Calculated properties

## zinc-blende SiGe
GFN1-xTB (tight binding) results
configurational energy (Pmma ordering taken as zero): 18.58 meV atom⁻¹